DFT results

Q: What does MACE-MPA-0 (machine-learned potential) give for GeTe2 (Pbcn)?
A: The V/N is 30.5 Å³ per atom.